DFT results

At the DFT-PBEsol level, cubic copper silver iodide CuAg3I4 in P-43m shows a formation energy per atom of -0.33 eV atom⁻¹.